Crystal  Symmetry  System  Functional  Remark  Result
YInN2  I41/amd  -  PET-OMat-S+D3(BJ) (machine-learned potential)  -  elastic stiffness coefficient c$_{44}$ 108.8 GPa; Poisson's ratio from the Hill-averaged bulk and shear moduli 0.253; longitudinal sound speed in the polycrystalline material 6.443 km s⁻¹; transverse elastic wave velocity in the polycrystal 3.706 km s⁻¹; elastic-constant Debye temperature T$_{D}$ 512.9 K
Co$_{2}$CuAl  P3m1  -  PET-OMat-S (machine-learned potential)  -  elastic stiffness coefficient c$_{44}$ 58.22 GPa; Poisson's ratio from the Hill-averaged bulk and shear moduli 0.309; longitudinal sound speed in the polycrystalline material 5.663 km s⁻¹; transverse elastic wave velocity in the polycrystal 2.975 km s⁻¹; elastic-constant Debye temperature T$_{D}$ 432.8 K
Al$_{2}$NP  P3m1  -  DFT (PBE)  -  elastic stiffness coefficient c$_{44}$ 51.90 GPa
In3P2Sb  I-4m2  -  DFT (PBEsol)  doubtful  elastic stiffness coefficient c$_{44}$ 32.81 GPa; Poisson's ratio from the Hill-averaged bulk and shear moduli 0.318; empirically estimated Vickers hardness 3.578 GPa; longitudinal sound speed in the polycrystalline material 4.140 km s⁻¹; transverse elastic wave velocity in the polycrystal 2.138 km s⁻¹; elastic-constant Debye temperature T$_{D}$ 234.1 K
La$_{3}$TiAl$_{2}$O$_{9}$  P4/mmm  -  SevenNet-l3i5 (machine-learned potential)  -  elastic stiffness coefficient c$_{44}$ 93.72 GPa; Poisson's ratio from the Hill-averaged bulk and shear moduli 0.298; longitudinal sound speed in the polycrystalline material 7.048 km s⁻¹; transverse elastic wave velocity in the polycrystal 3.783 km s⁻¹; elastic-constant Debye temperature T$_{D}$ 556.2 K
RuWMo$_{2}$  Fm-3m  at the lattice parameters of NbWMo$_{2}$  DFT (PBE)  -  elastic stiffness coefficient c$_{44}$ 81.89 GPa; Drude plasma energy ħω_p averaged over directions 6.631 eV; ⟨ρλ⟩ (orientational average) 5.395 10⁻¹⁶ Ω m²; Poisson's ratio from the Hill-averaged bulk and shear moduli 0.352; longitudinal sound speed in the polycrystalline material 5.056 km s⁻¹; transverse elastic wave velocity in the polycrystal 2.414 km s⁻¹
Ba$_{8}$Sb$_{4}$OH$_{2}$  I4/mmm  -  MACE-MPA-0 (machine-learned potential)  -  elastic stiffness coefficient c$_{44}$ 11.56 GPa; Poisson's ratio from the Hill-averaged bulk and shear moduli 0.250; longitudinal sound speed in the polycrystalline material 3.184 km s⁻¹; transverse elastic wave velocity in the polycrystal 1.839 km s⁻¹; elastic-constant Debye temperature T$_{D}$ 185.7 K
ordered W$_{0.5}$Mo$_{0.5}$N  P-3m1  -  PET-OMat-S (machine-learned potential)  -  elastic stiffness coefficient c$_{44}$ 278.9 GPa